## aqueous [Sb(C3H2O4)(OH)2(H2O)]⁻ ion, seesaw, singlet, ligand bound by 1 carboxyl O; ligand, in any protonation state: malonate
ωB97M-V/SMD//B3LYP-D4 with no outer waters results
Wiberg bond order from Sb to the ligand's carboxyl O: 0.50
lowest Wiberg bond order from Sb to hydroxide: 0.68
highest Wiberg bond order from Sb to hydroxide: 0.72
Wiberg bond order from Sb to water: 0.15